{"formula": "H-decorated O vacancy near the interface of amorphous SiO₂ on amorphous InGaZnO₄ (interface model 2)", "case": "5.7 Å into the amorphous SiO2 from interface 1", "xc": "HSE", "remark": "one site in one model; not checked against measurements", "binding energy (positive if bound) relative to interstitial H 5.0 Å into the amorphous SiO2 (Fermi level at the CBM of amorphous InGaZnO4) [eV]": -0.16}